DFT results

According to HSE06, the N–Sc complex (N$_{i}$–Sc$_{Al}$) in w-AlN (charge 0, spin 1/2, about Cs symmetry, nucleus: Al with 5 N at 1.88 to 2.03 Å, 2.01 Å from the atom with the most spin) (remark: the isotropic part lacks core polarization) has a principal ²⁷Al hyperfine value (smallest in size) of -40.1 MHz, a principal ²⁷Al hyperfine value (middle in size) of -44.5 MHz and a principal ²⁷Al hyperfine value (largest in size) of -45.3 MHz.

According to HSE06, Pt at the Al position (Pt$_{Al}$) in α-Al$_{2}$O$_{3}$ (charge -1, spin 1, about C3 symmetry, nucleus: Al with 6 O at 1.81 to 1.99 Å, 3.59 Å from the atom with the most spin, mean of 3 alike) (remark: the isotropic part lacks core polarization) has a principal ²⁷Al hyperfine value (smallest in size) of 0.74 MHz, a principal ²⁷Al hyperfine value (middle in size) of 1.20 MHz and a principal ²⁷Al hyperfine value (largest in size) of 2.42 MHz.